ZnSiO$_3$ (Ibam) by revPBE -> calculated smallest direct gap 3.667 eV